Calculated properties

MN15-L gives Cu3AsSe3S (R3m, rhombohedral) (at a pressure of 1 GPa) an electronic density of states near the Fermi level (within about 0.2 eV) of 0.254 states/eV per atom.
LDA predicts that HfV2S4Se2 (P-3m1) has an electronic density of states near the Fermi level (within about 0.2 eV) of 0.529 states/eV per atom, a spin polarization P close to the Fermi level of 7.15 % and a largest atomic spin magnetic moment of 0.574 μ_B.
r2SCAN+rVV10 predicts that TaRhNiMn (I-4m2, tetragonal) (remark: not the ground state) has an electronic density of states near the Fermi level (within about 0.2 eV) of 0.651 states/eV per atom, a ⟨vF⟩ of 3.590 10⁵ m/s, a spin polarization P close to the Fermi level of -40.68 % and a largest atomic spin magnetic moment of 3.622 μ_B.
PBEsol gives TaMo2 (Cmcm, orthorhombic) (in the WMo2 lattice) an electronic density of states near the Fermi level (within about 0.2 eV) of 0.486 states/eV per atom, a free-carrier plasma energy averaged over all directions of 7.728 eV and a direction-averaged ρλ of 7.148 10⁻¹⁶ Ω m².
r2SCAN predicts that CaYPt2 (P4/mmm, tetragonal) (uniaxially strained by +1.5% along [001]) has an electronic density of states near the Fermi level (within about 0.2 eV) of 0.427 states/eV per atom, an E(ε) − E(0) of 1.468 meV per atom and an applied uniaxial stress (σ > 0 for tension) of 1.452 GPa.
BEEF-vdW predicts that PtAl6 (C2/m, monoclinic) has an electronic density of states near the Fermi level (within about 0.2 eV) of 0.344 states/eV per atom.
TM predicts that Sc2S (P-3m1) (+1.2% uniaxial strain along [1-100]) has an electronic density of states near the Fermi level (within about 0.2 eV) of 1.015 states/eV per atom and a ⟨vF⟩ of 2.221 10⁵ m/s.
r2SCAN-L predicts that Ti2VGe6 (C222, orthorhombic) has an electronic density of states near the Fermi level (within about 0.2 eV) of 0.409 states/eV per atom.